Simulation summary

DFT-HSE06 gives the La–Li complex (La_Hf–Li_i) in monoclinic hafnium(IV) oxide in P21/c (charge +2, spin 1, about C1 symmetry, nucleus: La with 7 O at 2.29 to 2.44 Å, part of the defect, 2.38 Å from the atom with the most spin) a spin density integrated over the atom's Voronoi cell of 0.037 electrons, a PAW-sphere s spin population of the atom of 0.005 electrons, a spin-up minus spin-down p occupation in the atom's PAW sphere of 0.025 electrons, a d-orbital spin population in the atom's PAW sphere of 0.004 electrons and a f-orbital spin population in the atom's PAW sphere of 0.005 electrons.
HSE06 ΔSCF on r2SCAN geometries gives a Zn atom (with a share of the trapped electrons; neighbours O at 2.00, 2.01 and 2.13 Å; nearest metal Ga at 2.45 Å; 1.63 Å from the defect) at an O vacancy (charge 0; the missing O was bonded to 2 In, 1 Ga and 1 Zn; nearest metals Zn at 1.6 Å, Ga at 1.7 Å, In at 2.4 Å, In at 2.6 Å and In at 3.5 Å) in amorphous In-Ga-Zn oxide (In:Ga:Zn = 2:3:1) (remark: not checked against measurements; a learned potential made the glass) a Zn 2p core-level binding energy shift relative to the Zn average in the defect-free film of 0.14 eV.
rev-vdW-DF2 predicts that an ordered monolayer of the sulfonic acid C18H38O3S (R-SO3H → RSO3* + ½ H2, R = octadecyl) on Rh(111) (clean surface) (4.6 molecules per nm², 2 per cell) (remark: this kind of calculation missed its lab check; such changes were mostly too negative) has a work function difference (coated minus uncoated) of -1.39 eV.
rev-vdW-DF2 gives the band of the Hf-O stretch of OH bonded to Hf (mixed with the symmetric Al-O stretch of OH bonded to two Al and Hf; one mode per cell) at the reacting site after the step O-HfCl3* + H2O → O-HfCl2(OH)* + HCl (earlier: HfCl4 binds at O-H and loses Cl as HCl) on hydroxylated α-Al2O3(0001) (15.3 bridging OH/nm²) (1.4 nm² cell) (remark: such values missed their lab check in r2SCAN+rVV10; the product may have lower forms; less sure, as it couples to atoms that were held) a vibrational frequency in the harmonic approximation of 580 cm^-1.
r2SCAN+rVV10 gives the reaction O-Ni(C5H5)* + NH3 → O-Ni(NH2)* + CpH (co-reactant's ligand exchange; following O-H* + NiCp2 → O-Ni(C5H5)* + CpH; the grafted Ni is bonded to one O of the surface) on α-cristobalite SiO2(101) terminated by 4.9 non-geminal single silanol groups per nm² (1.63 nm² cell) a zero-point energy correction to the activation energy from the adsorbed state of -0.15 eV, a ΔZPE of the transition state relative to the separated reactants of -0.03 eV, a ZPE shift of the initial-state adsorption energy (before reaction) of 0.12 eV and a ZPE(separated products) − ZPE(separated reactants) of 0.00 eV.
HSE06-D3(BJ)//r2SCAN+rVV10 gives the etch step *GaF3 + *O + HF(g) + H2O(g) → *GaF3-F + *O-H + H2O(g) (HF splitting its H-F bond over GaF3 and O, with H2O as the proton's relay) on beta-Ga2O3(010) bearing 2.9 terminal F/nm² and 8.7 bridging F/nm² after fluorination (1.37 nm² cell) (remark: not checked against measurements; the surface is metastable, as it has a lower form) a simultaneous adsorption energy of both reactant molecules (below zero when bound) of -2.43 eV and a reaction energy ΔEr (free reactants → free products) of -0.79 eV.
LAK on r2SCAN geometries predicts that an O atom (bonded to 4 In; 3.37 Å from the defect) at an O vacancy holding two H (charge +2; as one H on metal and a hydroxyl; the missing O was bonded to 2 In and 1 Zn; nearest metals Zn at 1.9 Å, In at 2.3 Å, In at 2.5 Å, Zn at 2.7 Å and In at 3.4 Å) in amorphous indium zinc oxide with an atomic In:Zn ratio of 5:1 (remark: such values missed their lab check; a learned potential made the glass) has a NQCC C_Q for ¹⁷O of -3.53 MHz.
HSE06 on r2SCAN geometries gives a Zn atom (neighbours O at 1.96, 2.07 and 2.09 Å; H at 1.82 Å; nearest metal Zn at 2.66 Å; 1.48 Å from the defect) at an O vacancy holding one H (charge 0; as H on metal; the missing O was bonded to 4 Zn; nearest metals Zn at 1.5 Å, Zn at 1.6 Å, Zn at 1.8 Å, Zn at 2.4 Å and Zn at 3.5 Å) in amorphous Ga-Zn oxide (Ga:Zn = 1:2) (remark: a learned potential made the glass; this form is never the stable one in HSE06) an integrated s spin density within the atom's PAW sphere of 0.019 electrons, an on-site p spin magnetisation within the PAW radius of 0.036 electrons and a d-projected spin population within the atomic PAW sphere of 0.022 electrons.
DFT-r2SCAN predicts that an ordered alloy with In on 1 of 16 Ge sites in Ge in Fd-3m (neutral Ge15In cell of symmetry F-43m) (remark: good to about 1 Å³) has a ΔV per In atom vs. the undoped host of 11.9 Å^3.
DFT-PBEsol gives a lone Al adatom on an octahedrally coordinated (1T) HfS2 monolayer (remark: the same calculation in r2SCAN+rVV10 missed its lab check on barriers) a minimum activation energy for surface diffusion by hopping of 0.229 eV.
DD-r2SCAN gives S on C's site next to interstitial H in 4H-SiC in P63mc (on the quasi-cubic site of C, net spin 0 μB at charge +3 and 1 μB at charge +2) (remark: a lower electronic state was found; it has rearranged away from the named sites; one charge is never the lowest (negative U); the pair isn't bound at some charges; one vibration describes it poorly; from an extrapolated curve; such values missed their lab check) a S (q = +2, from the q = +3 geometry) of 14.
DFT-r2SCAN gives a freestanding nanowire (growth direction [10-10], diameter 0.92 nm) of Al3Ir in P63/mmc (32 atoms per repeat, as Al24Ir8, 300 K, current along the wire, by projection on atomic spheres) (remark: partly reconstructed from the ideal cut) a ballistic conductance projected onto the under-coordinated atoms, normalised to the total of 92.0 %.
r2SCAN+rVV10 predicts that planar-constrained hexagonal h-AlN with 8.33% of the cations replaced by Ga and 8.33% by Lu (stress-free, one quasi-random Al40Ga4Lu4N48 cell) (remark: not checked against measurements) has an a-axis lattice constant of 3.346 Å and a c lattice parameter of 4.243 Å.
r2SCAN+rVV10 predicts that one H2O molecule in amorphous GeSe (at one cell's lowest site, centred 2.92 Å from the nearest atom of the undisturbed glass, closest contact H to Se 2.56 Å, at rest) (remark: a learned potential made the glass) has a total Bader charge of the molecule of -0.05 e, a max. bond length (molecule) of 0.976 Å, a maximum atomic displacement of the glass of 0.29 Å and a strain energy of the glass network of 0.10 eV.
RPBE//rev-vdW-DF2 predicts that the surface reaction AlCl2* + CuCl* → AlCl3* + Cu* on an Al/Cu-terminated η2-CuAl(001) slab in the b < c < a axis setting (remark: the saddle is only one stage's, and another may be higher; DFT didn't follow the whole path) has an activation barrier from reactants adsorbed at infinite separation of 0.13 eV.
HSE06 on r2SCAN+rVV10 geometries gives an SnS-type monolayer of PbGeSSe (Ge and Se above, Pb and S below) (relaxed from a polar start) (remark: not checked against measurements) a 2D polarisation P∥ parallel to the layer of 286 pC/m, an electric potential of the vacuum above relative to the vacuum below of -1.286 V and an effective charge per metal atom averaged over the polar displacement of 4.6 e.